Sc12MgIn3 (space group P4/mmm); r²SCAN; shortest Sc–In distance: 3.19 Å; shortest Sc–Sc bond length: 3.20 Å; shortest Sc–Mg distance: 3.21 Å